DFT results

* Ti<sub>5</sub>N<sub>4</sub> (P-3m1): DFT-r2SCAN bulk modulus 252 GPa
* Ba<sub>2</sub>MgTeS<sub>2</sub> (Pnma): r²SCAN+rVV10 bulk modulus 42 GPa
* NiTe (Cmcm): DFT-r2SCAN bulk modulus 73 GPa; vs observed: NiTe (P63/mmc): bulk modulus = 103 GPa
* La<sub>3</sub>Bi<sub>5</sub>O<sub>8</sub>I<sub>4</sub>Cl<sub>4</sub> (Pmm2): r²SCAN+rVV10 density 7.02 g/cm³, energy above competing phases 28 meV/atom, cohesive energy 4.53 eV/atom
* Li<sub>3</sub>CuS<sub>2</sub> (I-42d): DFT-HSE06 computed band gap 3.4 eV
* CuIn<sub>2</sub>AsTe<sub>2</sub> (I-4m2), (0 0 1) facet: r²SCAN+rVV10 surface energy 0.4 J/m2
* Pa<sub>2</sub>GeO<sub>6</sub> (Cc), (1 0 0) facet: r²SCAN+rVV10 surface energy 0.3 J/m2
* Cu<sub>16</sub>Zn<sub>8</sub>HfGe<sub>7</sub>S<sub>32</sub> (P-4): r²SCANh net magnetic moment 0.0 μB/atom
* La<sub>16</sub>Ni<sub>7</sub>VO<sub>24</sub>F<sub>16</sub> (P-1): r²SCAN+U formation energy -3.4 eV/atom
* Ta3Be2Si (Fddd), (011) surface: DFT-r2SCAN surface energy 3.1 J/m2
* Ti<sub>3</sub>Au<sub>4</sub>N<sub>2</sub> (P-3m1), (0001) facet: DFT-r2SCAN surface energy 0.9 J/m2
* Ti2RuAg2 (I4/mmm): DFT-r2SCAN density 8.44 g/cm³, energy above competing phases 123 meV/atom, cohesive energy 4.52 eV/atom, states at Fermi level 0.79 per eV per atom